Simulation summary

Sr3SbO6 (space group R-3, No. 148)
functional: r²SCAN
C15: 3.6 GPa

Ti2IrAu (space group P4/mmm, No. 123)
functional: r²SCAN
first-neighbor distance r(Ti–Ir): 2.69 Å
first-neighbor distance r(Ti–Au): 2.88 Å

C40H24F4N2O8Ru2 (space group P-1, No. 2)
functional: r2SCAN+rVV10
C 2p electron count per atom (filled states): 2.4
carbon 2p band centre (filled states only, Fermi level at zero): -6.42 eV
O 2p electron count per atom (filled states): 4.6
oxygen 2p band centre (filled states only, Fermi level at zero): -6.03 eV
F 2p electron count per atom (filled states): 5.0
fluorine 2p band centre (filled states only, Fermi level at zero): -7.77 eV

Na4FeO3 (space group Cc, No. 9)
functional: r2SCAN+U
Pugh ratio (K/G): 2.21
longitudinal sound velocity vL: 5.45 km/s
transverse wave speed cT: 2.90 km/s
mean sound velocity vm: 3.24 km/s
Debye temperature (ΘD): 393 K
minimum lattice thermal conductivity: 1.0 W/m·K